DFT results

Calculations on triclinic KCaI₂Br (space group P1, no. 1) (ε_biax = +1% in the (001) plane) with PET-MAD-S 1.6+D3(BJ) (machine-learned potential) yield a ΔE vs. the undeformed cell of 0.541 meV atom⁻¹ and a mean in-plane stress (negative in compression) of 0.180 GPa.